Calculated properties

NpPd2Si2 (space group I4/mmm), +3.6% biaxial strain in the (110) plane, other dimensions held / r²SCAN (remark: not the ground state) / net magnetic moment: 0.82 μB/atom
Ba4Mg4AsP3O2 (space group Amm2, #38) / HSE06 / calculated band gap: 1.00 eV
Rb3ClBr2 (space group P-3m1, #164) / LDA / bulk modulus: 20 GPa
Co5Al3 (space group P3m1, #156) / r²SCAN / net magnetic moment: 0.98 μB/atom
WCoPt6 (space group Fmmm, #69), cell parameters taken from WCoNi6 / HSE06 / calculated band gap: 0.00 eV
LuGa3 (space group Pm-3m), on the lattice of UGa3 / LDA / density of states within about 0.4 eV of the Fermi level: 0.389 states/eV per atom
Y2ReRu2 (space group Immm, #71) / r2SCAN+rVV10 / formation energy: -0.24 eV/atom
Ir3Al (space group I4/mcm, #140) / PET-MAD-S 1.6 (machine-learned potential) / volume: 14.0 Å³/atom